initially bare rutile TiO2(110), after adsorbing 3.5 HBr per nm², 1.15 nm² cell | r2SCAN+rVV10 (remark: a rebuilt layer, which a real surface needn't reach; from a provisional projection; sensitive to the slab's thickness) | mean Br-Ti ICOHP (added Br bonded to 1 Ti): -3.26 eV | mean Br-Ti bond order ICOBI (added Br bonded to 1 Ti): 0.73